Calculated properties

Calculations on an O atom (bonded to 2 In and 1 Ga; 2.37 Å from the defect) at interstitial H (charge -1; as H on metal; nearest metals Ga at 1.6 Å, In at 1.9 Å, Ga at 2.7 Å, In at 2.9 Å and Ga at 3.0 Å) in amorphous ternary oxide containing indium and gallium in a mole ratio of 1 to 1 with DFT (r2SCAN) (remark: such values missed their lab check; a learned potential made the glass; usually not the lowest form at this charge) yield an oxygen-17 quadrupolar coupling C_Q of 3.40 MHz and a η$_{Q}$ of 0.29.